First-principles data

hydroxylated monoclinic HfO2(001), with 7.6 bridging OH per nm², Zr atom (in C8H26N4Zr; bonded to 4 N, and to 2 O of the surface) of reacted Zr(NMe2)4 (turned into C8H26N4Zr (with H2 from the slab, on O)), coverage 0.95 per nm²
functional: r2SCAN ΔSCF on r2SCAN+rVV10 geometries
remark: not checked against measurements; other products may be lower; less sure for a transition metal in a compound
Zr 3d5/2 binding energy shift referenced to Zr bonded to 4 N in gas-phase tetrakis(dimethylamido)zirconium: 1.22 eV
initial-state part of the Zr 3d5/2 shift (relative to Zr bonded to 4 N in gaseous Zr(NMe2)4): 2.09 eV
final-state (screening) part of the Zr 3d5/2 shift (relative to Zr bonded to 4 N in gaseous Zr(NMe2)4): -0.87 eV

hydroxylated m-ZrO₂(1̄11) at a bridging OH coverage of 4.5 nm⁻², surface Zr atom (bonded to 7 O, and to F of the adsorbate; 1.7 Å below the adsorbate-free surface's top heavy atom) beside intact adsorbed BF3, adsorption density 0.75 nm⁻²
functional: HSE06 ΔSCF on r2SCAN+rVV10 geometries
remark: its lab check passed, but had no case like this; a bond of the surface opens; less sure for a transition metal in a compound
Zr 3d5/2 binding energy shift relative to the substrate peak: 0.35 eV

clean Cu(100) surface, Zr atom (bonded to 4 Cl, and to 5 Cu of the surface) of intact adsorbed ZrCl4, adsorption density 0.99 nm⁻²
functional: RPBE ΔSCF on r2SCAN+rVV10 geometries
remark: not checked against measurements; less sure for a transition metal in a compound
EB(Zr 3d5/2) + Φ(adsorbate-free surface) − EB(Zr 3d5/2 of Zr bonded to 4 Cl in gas-phase ZrCl₄): -4.21 eV

clean Co(0001) surface, Zr atom (bonded to 4 Cl, and to 3 Co of the surface) of intact adsorbed ZrCl4, adsorption density 1.19 nm⁻²
functional: r2SCAN ΔSCF on r2SCAN+rVV10 geometries
remark: not checked against measurements; about the mean of a spin-split line; less sure for a transition metal in a compound
EB(Zr 3d5/2) + Φ(adsorbate-free surface) − EB(Zr 3d5/2 of Zr bonded to 4 Cl in gas-phase ZrCl₄): -4.12 eV
zirconium 3d5/2 chemical shift (initial-state part, relative to zirconium bonded to 4 Cl in ZrCl₄ vapour, after adding the work function of the surface without adsorbates): -0.82 eV
final-state (FS) term of the Zr 3d5/2 CLS (ref. Zr bound to 4 Cl in ZrCl₄ gas, adsorbate-free surface WF added): -3.30 eV

AlN(0001) with 0.75 ML OH and 0.25 ML H₂O together capping every top Al atom, Zr atom (bonded to 4 Cl, and to 3 O of the surface) of intact adsorbed ZrCl4, adsorption density 1.00 nm⁻²
functional: HSE06 ΔSCF on r2SCAN+rVV10 geometries
remark: not checked against measurements; the slab has an unscreened polarization field; the surface is metastable, as it has a lower form; partly dissociated, with a bond stretched by over 18%; a bond of the surface opens; less sure for a transition metal in a compound
Zr 3d5/2 chemical shift referenced to the zirconium atom bonded to 4 Cl in the free ZrCl₄ molecule: -2.17 eV

amorphous InGaZnO₄ with 6.9 OH groups/nm², Zr atom (in C4H13N2OZr; bonded to O and 2 N, and to 2 O of the surface) of the adsorbed product of the step O-Zr(NMe2)3* + H2O → O-Zr(NMe2)2(OH)* + HNMe2 (earlier: Zr(NMe2)4 binds at O-H and loses NMe2 as HNMe2), adsorption density 0.86 nm⁻²
functional: HSE06 ΔSCF on r2SCAN+rVV10 geometries
remark: not checked against measurements; one small patch, and a learned potential made the glass; the surface is metastable, as it has a lower form; the product may have lower forms; less sure for a transition metal in a compound
Zr 3d5/2 binding energy shift referenced to Zr bonded to 4 N in gas-phase tetrakis(dimethylamido)zirconium: 0.74 eV

amorphous Al₂O₃ with 7.2 OH groups/nm², Zr atom (bonded to 4 N, and to O of the surface) of intact adsorbed Zr(NEtMe)4, adsorption density 0.45 nm⁻²
functional: HSE06 ΔSCF on r2SCAN+rVV10 geometries
remark: not checked against measurements; one small patch, and a learned potential made the glass; the surface is metastable, as it has a lower form; at best metastable, as a reacted form is lower; a bond of the surface opens; less sure for a transition metal in a compound
core-level Zr 3d5/2 binding-energy shift (relative to Zr bonded to 4 N in gaseous Zr(NEtMe)4): 0.82 eV

bare NiSi (010) substrate (Pnma axes, b < a, c), Zr atom (bonded to 4 N, and to Ni and Si of the surface) of intact adsorbed Zr(NEtMe)4, adsorption density 0.44 nm⁻²
functional: PBEsol ΔSCF on r2SCAN+rVV10 geometries
remark: not checked against measurements; the thin slab distorts; the surface is metastable, as it has a lower form; partly dissociated, with a bond stretched by over 18%; less sure for a transition metal in a compound
core-level Zr 3d5/2 binding-energy shift (relative to Zr bonded to 4 N in gaseous Zr(NEtMe)4, after adding the adsorbate-free surface's work function): 0.26 eV

distorted cubic TaN(100) without adsorbates, Zr atom (bonded to 4 N, and to N of the surface) of intact adsorbed Zr(NEtMe)4, adsorption density 0.65 nm⁻²
functional: PBEsol ΔSCF on r2SCAN+rVV10 geometries
remark: not checked against measurements; the thin slab distorts; the surface is metastable, as it has a lower form; the slab is probably too thin, so it may be 0.4 eV off; less sure for a transition metal in a compound
core-level Zr 3d5/2 binding-energy shift (relative to Zr bonded to 4 N in gaseous Zr(NEtMe)4, after adding the adsorbate-free surface's work function): -1.07 eV